## ZnMgGa2Al2O8 in Imm2, #44
DFT-r2SCAN results
electron effective mass: 0.33 mₑ

## ZnCdMg2O4 in P3m1, #156
DFT (LDA) results
electron effective mass: 0.24 mₑ

## AlSe in C2/m, sheet, 3 layers
DFT (LDA) results
electron effective mass: 0.36 mₑ

## BN in P-6m2, #187
MS2 results
electron effective mass: 0.81 mₑ

## Al4YLa3O12 in Im-3m, #229
DFT-PBE results
electron effective mass: 0.55 mₑ

## ordered Si1.5Ge1.5N4 in C2, #5
revTPSS results
electron effective mass: 0.34 mₑ

## ordered SnSe0.5S1.5 in P-3m1, #164, two-dimensional structure, number of layers: 2
DFT (LDA) results
electron effective mass: 0.35 mₑ

## CaSrZr2O6 in Amm2
mBJ results
electron effective mass: 0.97 mₑ